First-principles data

Q: What does DFT-r2SCAN give for hexagonal CdTe?
A: The magnetic moment is 0.00 μB per atom.

Task: estimate the r²SCAN+U result for NbFeBa₄O₈ [Cmmm].
Answer: magnetic moment 0.00 μB per atom

Q: What does r²SCAN+rVV10 give for ZnCd₂MgTe₄ [I-4]?
A: The magnetic moment is 0.00 μB per atom.

Task: estimate the DFT-r2SCAN result for BaNiH4 [Cmcm].
Answer: magnetic moment 0.00 μB per atom

Q: What does DFT-r2SCAN give for Cr₂LaSi₂C [P4/mmm]?
A: The magnetic moment is 0.00 μB per atom.

Task: estimate the DFT-r2SCAN result for CaScSb [I4/mmm] (remark: the magnetic order is undecided).
Answer: magnetic moment 0.25 μB per atom

Q: What does DFT-r2SCAN give for Al₂Au₇Li [I4/mmm]?
A: The magnetic moment is 0.00 μB per atom.

Task: estimate the DFT-r2SCAN result for CoFeCa₂B₂ [P-4m2] (remark: the magnetic order is undecided).
Answer: magnetic moment 0.00 μB per atom

Task: estimate the r²SCAN+U result for MnMgF₆ [R-3] (remark: the magnetic order is undecided).
Answer: magnetic moment 0.38 μB per atom

Task: estimate the DFT-r2SCAN result for WMnYNaO₆ [P2₁].
Answer: magnetic moment 0.00 μB per atom

Task: estimate the DFT-HSE06 result for BaAl2SiS6 [P1].
Answer: magnetic moment 0.00 μB per atom

Q: What does r²SCANh give for CdAsP [I2₁2₁2₁]?
A: The magnetic moment is 0.00 μB per atom.

Q: What does r²SCAN+rVV10 give for ScTlSe₂ [R-3m]?
A: The magnetic moment is 0.00 μB per atom.

Q: What does r²SCAN+rVV10 give for CsBaBi [Pnma]?
A: The magnetic moment is 0.00 μB per atom.

Task: estimate the DFT-r2SCAN result for Ti₃MnSe₆ [R-3].
Answer: magnetic moment 0.30 μB per atom

Task: estimate the DFT-r2SCAN result for ScTiCo2 [Fm-3m].
Answer: magnetic moment 0.27 μB per atom